DFT results

Formula; System; Functional; Remark; Minimum Al–O bond length [Å]; Maximum bond distance r_max(Al–O) [Å]; d(Al–Cl_ads) [Å]
amorphous Al₂O₃ with a surface OH density of 7.2 nm⁻²; "surface Al atom (bonded to 5 O, and to Cl of the adsorbate; 1.9 Å below the adsorbate-free surface's top heavy atom) beside intact adsorbed InCl3, surface coverage 0.90 nm⁻²"; r2SCAN+rVV10; "one small patch, and a learned potential made the glass; the surface is metastable, as it has a lower form; a bond of the surface opens"; 1.85; 2.11; 2.31